{"formula": "PdGa6", "sg": "Cmcm", "xc": "DFT-r2SCAN", "Fermi-level DOS projected onto Pd 4d orbitals (per eV per Pd atom)": 0.16, "Fermi-level DOS projected onto Ga 4s orbitals (per eV per Ga atom)": 0.080, "Fermi-level DOS projected onto Ga 4p orbitals (per eV per Ga atom)": 0.22}
{"formula": "BaAu5", "sg": "P6/mmm", "xc": "DFT-r2SCAN", "Fermi-level DOS projected onto Ba 5d orbitals (per eV per Ba atom)": 0.83, "Fermi-level DOS projected onto Au 5d orbitals (per eV per Au atom)": 0.13}
{"formula": "Ag6GeO4(SO4)", "sg": "I41/amd", "xc": "DFT-r2SCAN", "Fermi-level DOS projected onto Ag 4d orbitals (per eV per Ag atom)": 0.024, "Fermi-level DOS projected onto Ge 4s orbitals (per eV per Ge atom)": 0.002, "Fermi-level DOS projected onto Ge 4p orbitals (per eV per Ge atom)": 0.00, "Fermi-level DOS projected onto S 3p orbitals (per eV per S atom)": 0.00, "Fermi-level DOS projected onto O 2p orbitals (per eV per O atom)": 0.016}
{"formula": "Ca2Pd3AuGa4", "sg": "P-4m2", "xc": "DFT-r2SCAN", "Fermi-level DOS projected onto Ca 3d orbitals (per eV per Ca atom)": 0.46, "Fermi-level DOS projected onto Pd 4d orbitals (per eV per Pd atom)": 0.25, "Fermi-level DOS projected onto Au 5d orbitals (per eV per Au atom)": 0.13, "Fermi-level DOS projected onto Ga 4s orbitals (per eV per Ga atom)": 0.075, "Fermi-level DOS projected onto Ga 4p orbitals (per eV per Ga atom)": 0.61}
{"formula": "Y2Au3InAl4", "sg": "P-4m2", "xc": "DFT-r2SCAN", "Fermi-level DOS projected onto Y 4d orbitals (per eV per Y atom)": 0.61, "Fermi-level DOS projected onto Au 5d orbitals (per eV per Au atom)": 0.071, "Fermi-level DOS projected onto In 5s orbitals (per eV per In atom)": 0.031, "Fermi-level DOS projected onto In 5p orbitals (per eV per In atom)": 0.19, "Fermi-level DOS projected onto Al 3p orbitals (per eV per Al atom)": 0.25}
{"formula": "Ti4Sb2N", "sg": "Pbam", "xc": "DFT-r2SCAN", "Fermi-level DOS projected onto Ti 3d orbitals (per eV per Ti atom)": 0.96, "Fermi-level DOS projected onto Sb 5s orbitals (per eV per Sb atom)": 0.017, "Fermi-level DOS projected onto Sb 5p orbitals (per eV per Sb atom)": 0.12, "Fermi-level DOS projected onto N 2p orbitals (per eV per N atom)": 0.042}
{"formula": "Pt2AsTe", "sg": "R3m", "xc": "r2SCAN+rVV10", "Fermi-level DOS projected onto Pt 5d orbitals (per eV per Pt atom)": 0.22, "Fermi-level DOS projected onto As 4s orbitals (per eV per As atom)": 0.029, "Fermi-level DOS projected onto As 4p orbitals (per eV per As atom)": 0.43, "Fermi-level DOS projected onto Te 5s orbitals (per eV per Te atom)": 0.017, "Fermi-level DOS projected onto Te 5p orbitals (per eV per Te atom)": 0.47}
{"formula": "Pb8Te", "sg": "I4/mmm", "xc": "DFT-r2SCAN", "Fermi-level DOS projected onto Pb 6s orbitals (per eV per Pb atom)": 0.054, "Fermi-level DOS projected onto Pb 6p orbitals (per eV per Pb atom)": 0.44, "Fermi-level DOS projected onto Te 5s orbitals (per eV per Te atom)": 0.040, "Fermi-level DOS projected onto Te 5p orbitals (per eV per Te atom)": 0.63}